## orthorhombic sodium zinc gallium sulfide NaZn3GaS5 (space group P212121)
r2SCAN+rVV10 results
rigidity modulus: 31 GPa
modulus of elasticity: 80 GPa

## hexagonal WSi2N4 (space group P63/mmc)
HSE06 results
calculated E_gap: 2.58 eV